Computed values

With transition-state theory on r2SCAN+rVV10 (no better than guessing on published processes), we obtain for the initial uptake of tetrakis(tert-butoxo)hafnium with no inhibitor on bare Cu(111) versus 4H-SiC(0001), with one H on each top Si atom (precursor pressure of 10 Pa) (remark: this method missed its lab check on sticking probabilities; first steps on ideal surfaces, not a film's selectivity; the limits are for a further step that takes 1 s or no time; this approach missed its lab check on selectivity; uptake on H-terminated SiC is rough) a lower limit of the decimal logarithm of the uptake rate on Cu(111) relative to that on H-passivated SiC at 350 °C of 19.9 and an upper limit of log₁₀ of R(Cu(111))/R(H-passivated SiC) at T = 350 °C of 23.5.